Compound & Symmetry & Case & Functional & Remark & Result \\
\hline
Y4SiAs2Se & I-4m2, tetragonal & - & LDA & - & electronic density of states near the Fermi level (within about 0.2 eV) 0.172 states/eV per atom \\
Co2Pd2Ni3 & R3m & - & PBEsol & - & electronic density of states near the Fermi level (within about 0.2 eV) 1.296 states/eV per atom; spin polarisation near the Fermi level -68.65 %; maximum atom-resolved spin moment 1.861 μB \\
Y5AsSb4 & I4/mmm & - & PBEsol & - & electronic density of states near the Fermi level (within about 0.2 eV) 0.146 states/eV per atom \\
NbNi & P4/mmm & (101) surface, 13.2 Å film & HSE06 & - & electronic density of states near the Fermi level (within about 0.2 eV) 0.786 states/eV per atom \\
Ca2AgIn & - & (100) film, about 10 Å thick ({110} on the underlying cubic axes), with Ba for the outermost Ca & HSE06 & - & electronic density of states near the Fermi level (within about 0.2 eV) 0.547 states/eV per atom \\
WSi & - & film, in (101) orientation,, thickness ≈ 11 Å, Ge substituted for the outermost Si & PBEsol & - & electronic density of states near the Fermi level (within about 0.2 eV) 0.374 states/eV per atom \\
Zr2Co2Au (100) surface & P4/mbm, tetragonal & 6.9-Å-thick slab & HSE06 & - & electronic density of states near the Fermi level (within about 0.2 eV) 0.617 states/eV per atom \\
ScPtSn (110) surface & F-43m, cubic & 4.5-Å-thick slab & r2SCAN & - & electronic density of states near the Fermi level (within about 0.2 eV) 1.145 states/eV per atom \\
TaW (100) surface & P-1, triclinic & 10.5-Å-thick slab & r2SCAN+rVV10 & - & electronic density of states near the Fermi level (within about 0.2 eV) 0.924 states/eV per atom \\
Hf4C2AsS & P-6m2, hexagonal & - & HSE06 & - & electronic density of states near the Fermi level (within about 0.2 eV) 0.282 states/eV per atom \\
Mn2Pt6Ni (001) surface & Fmmm, orthorhombic & 11.6-Å-thick slab & PBEsol & not the ground state & electronic density of states near the Fermi level (within about 0.2 eV) 1.078 states/eV per atom; spin polarisation near the Fermi level 33.70 %; maximum atom-resolved spin moment 3.837 μB \\
Ti3Co (100) surface & Imm2, orthorhombic & 7.1-Å-thick slab & HSE06 & - & electronic density of states near the Fermi level (within about 0.2 eV) 0.699 states/eV per atom \\